Simulation summary

orthorhombic Hf0.5Zr0.5O2(100) on amorphous Al2O3, Zr atom (bonded to 6 O at 2.12 to 2.29 Å; 2.1 Å from the defect's centre; 1.4 Å into the orthorhombic Hf0.5Zr0.5O2 from the interface) at an O vacancy (charge -1; spin moment 1 μB; at the interface) in a stack / PBEsol ΔSCF on HSE06 geometries (remark: atoms' shifts narrowly missed their lab check; one small model of the interface; the alloy is an ordered stand-in) / initial-state term of ΔEB(Zr 3d) relative to the same atom in the defect-free model: -1.11 eV / screening part of the defect-induced Zr 3d core-level shift (same atom, with vs. without the defect): -0.78 eV
a-ZrO₂/a-Al₂O₃ stack, Zr atom (bonded to 6 O at 2.07 to 2.61 Å; 2.2 Å from the defect's centre; 1.6 Å into the amorphous ZrO2 from the interface) at an O vacancy (charge +1; spin moment 1 μB; 1.8 Å into the amorphous ZrO2 from the interface) in a stack / PBEsol ΔSCF on HSE06 geometries (remark: atoms' shifts narrowly missed their lab check; one small model of the interface) / initial-state term of ΔEB(Zr 3d) relative to the same atom in the defect-free model: -0.09 eV / screening part of the defect-induced Zr 3d core-level shift (same atom, with vs. without the defect): -0.61 eV